First-principles data

α-cristobalite SiO2(101) with 4.9 single silanols per nm², C atom (in a molecule with no bond to the surface; bonded to H, 2 C and Hf; one of 8 alike) of intact adsorbed Hf(MeCp)2Me(OMe), coverage 0.61 per nm² / HSE06 ΔSCF on r2SCAN+rVV10 geometries (remark: not checked against measurements) / core-level C 1s binding-energy shift (relative to C bonded to H, 2 C and Hf in gaseous Hf(MeCp)2Me(OMe), 1.41, 1.42 and 2.50 Å from its heavy neighbours): 0.13 eV
lutetium-doped wurtzite GaN (50% of cation sites), stress-free, one quasi-random Ga24Lu24N48 cell, single domain / r2SCAN+rVV10 / clamped-ion piezoelectric constant e33: -0.67 C m⁻² / internal-strain term of e33: 3.07 C m⁻² / unrelaxed-ion elastic constant C33: 318 GPa